Compound	Symmetry	Case	Method	Result
Ta-W compound TaW4	I4/mmm	-	PET-OMAD-S (machine-learned potential)	ΔE_f -0.05 eV/atom
strontium calcium silver phosphide (SrCaAgP)	F-43m	-	PBEsol	lowest ω_opt(Γ) (< 0 if imaginary) 89.63 cm⁻¹
CrTiSiC3	P3m1	-	PBEsol	average volume per atom 11.3 Å3/atom
rubidium sodium indium iodide (Rb2NaInI4)	P2/m	(100) biaxial strain, ε = -1.5%	PBE0	theoretical direct band gap 4.246 eV